* tetragonal CuTiP2 (P4/nmm): DFT-r2SCAN phonon-limited resistivity at 300 K 25 μΩ cm